Task: estimate the LAK on r2SCAN geometries result for an O atom (bonded to 3 Ga; 3.35 Å from the defect) at interstitial H (charge +1; as a hydroxyl; nearest metals Ga at 2.4 Å, Ga at 2.4 Å, Ga at 2.4 Å, Ga at 2.5 Å and Ga at 2.9 Å) in amorphous Ga-Zn oxide (Ga:Zn = 5:1) (remark: such values missed their lab check; a learned potential made the glass).
Answer: ¹⁷O NMR quadrupolar coupling parameter C_Q 5.22 MHz